Simulation summary

Task: estimate the optB88-vdW//rev-vdW-DF2 result for H adatom on Mo(110) already carrying 10.7 Si atoms/nm² (surface cell area 1.12 nm²) (remark: the same calculation in rev-vdW-DF2 missed its lab check on clean surfaces).
Answer: E_form (ref. H2(g)) -0.46 eV and change in E_ads with respect to the pristine surface (positive = less strongly bound) 0.21 eV

Task: estimate the ωB97X-D3(BJ) result for the MoO2F2 + SiH2Cl2 → MoO2ClF + SiH2ClF ligand-exchange transition state in the gas phase (S = 0 pathway).
Answer: abs(ν_imag) 156 cm-1 and net charge of the first reactant fragment from Hirshfeld population analysis -0.02 e

Q: What does transition-state theory on HSE06-D3(BJ)//r2SCAN+rVV10 give for the reaction O-H* + MoO2Cl2 → O-MoO2Cl* + HCl at a full inhibitor layer of 1,3-dimethylimidazol-2-ylidene (bound by IMe + H* → C5H9N2*; 0.7 per nm²) on a-SiO2 (4.1 OH/nm²) (1.45 nm² periodic slab, gas held at 10 Pa) (remark: not checked against measurements; one patch of a glass that a learned potential made; the slab has a lower form; with estimated vibrations)?
A: The Arrhenius activation energy Ea with the adsorbed state as initial state, T = 400 °C is 1.28 eV, the base-10 logarithm of the unimolecular rate constant from the adsorbed state in s⁻¹ at 400 °C is 3.7, the common logarithm of the rate coefficient for the reverse process (per second) at 400 °C is 11.8 and the log10 of the fraction of impinging molecules that react at 400 °C is -2.3.

Q: What does ωB97X-D3(BJ) give for the insertion reaction MoO2F2 + SiH2 → MoO2(SiH2F)F in the gas phase?
A: The internuclear separation of the reacting Mo–F bond in the first reactant is 1.84 Å, the MBO of the reacting Mo–F bond in reactant 1 is 0.82 and the Hirshfeld charge of Mo in the first reactant is 1.10 e.

Task: estimate the r2SCAN+rVV10 result for polar orthorhombic (Pca21) ZrO2 with Sc on 6.25% of the cation sites and compensating vacancies on 1.56% of the O sites ((001) film with εxx = εyy = -2% in the film plane, one Zr30Sc2O63 SQS supercell, homogeneous reversal, former spacer layers carrying the polarization afterwards and former polar layers acting as spacers) (remark: this method missed its lab check; real films switch at far lower fields).
Answer: forward intrinsic coercive field (maximum-slope estimate from the switching path) 8.7 MV/cm and backward intrinsic coercive field (maximum-slope estimate from the switching path) 7.2 MV/cm

Q: What does r2SCAN on r2SCAN+rVV10 geometries give for a C atom (in CH3In; bonded to 3 H and In) of reacted InMe3 (split into CH3In (on Co) and 2 × CH3 (on Co)) on clean (0001) surface of cobalt (θ = 1.19 nm⁻²) (remark: other products may be lower)?
A: The ground-state Bader charge of C is -0.36 e.

Task: estimate the DFT (r2SCAN) result for an oxygen vacancy in an Mo(110)/m-HfO2(010)/Mo(110) electrode stack (2.2 angstrom from the electrode's outer atomic plane at interface no. 2, bonding partners 2 Hf and 1 Mo, 9.4×10¹³ per square centimetre) (remark: one site in one model; only its sign was checked against measurements).
Answer: change in n-type Schottky barrier height, ΔSBH_n (positive with rising EWF) -0.03 eV

Task: estimate the DFT (r2SCAN) result for an O atom (bonded to 2 In and 2 Zn; to 2 In and 1 Zn without the defect; 3.08 Å from the defect) at interstitial H (charge -1; as H on metal; nearest metals In at 2.0 Å, In at 2.0 Å, In at 2.3 Å, Zn at 3.0 Å and Zn at 3.0 Å) in amorphous indium gallium zinc oxide with an atomic ratio of In:Ga:Zn = 4:2:3 (remark: not checked against measurements; a learned potential made the glass; usually not the lowest form at this charge; includes a lasting rearrangement of the glass; without the cell's charged background, about 0.2 eV higher per unit of positive charge; with the core hole its sign may differ).
Answer: initial-state oxygen 1s core-electron binding energy minus its mean value in the film without defects 0.09 eV and O 1s binding energy shift in the initial-state approximation, relative to the same atom without the defect 0.28 eV